* m-HfO2, Ca–vacancy defect pair (Ca_{Hf}–V_{O}), charge -1, spin 1/2, on the O site with 3 Hf at a mean 2.08 Å, about C1 symmetry, nucleus: Hf with 7 O at 2.04 to 2.25 Å, 3.38 Å from the atom with the most spin: PBEsol on HSE06 geometries Voronoi atomic spin population ρ 0.008 electrons
* 4H-SiC [No. 186], S–Ti defect pair (S_{C}–Ti_{Si}), 4H polytype, charge 0, spin 1, on the quasi-cubic site of C and the quasi-cubic site of Si, about C3v symmetry, nucleus: Si with 4 C at 1.83 to 1.94 Å, 2.71 Å from the atom with the most spin, mean of 3 alike: HSE06 Voronoi atomic spin population ρ 0.031 electrons, site-projected net spin of s character (PAW sphere) 0.002 electrons, Np↑ − Np↓ in the atom's PAW sphere -0.001 electrons, d contribution to the site's PAW-sphere spin magnetisation 0.011 electrons
* c-Si, Zn–Co defect pair (Zn_{Si}–Co_{i}), charge -1, spin 1, about C3v symmetry, nucleus: Si with 4 Si at 2.35 to 2.36 Å, 4.53 Å from the atom with the most spin, mean of 3 alike: PBEsol on HSE06 geometries Voronoi atomic spin population ρ 0.005 electrons
* A-type La2O3, Zr–O defect pair (Zr_{La}–O_{i}), charge +2, spin 1/2, about C1 symmetry, nucleus: La with 7 O at 2.34 to 2.74 Å, 4.76 Å from the atom with the most spin: DD-PBE0 on HSE06 geometries Voronoi atomic spin population ρ 0.003 electrons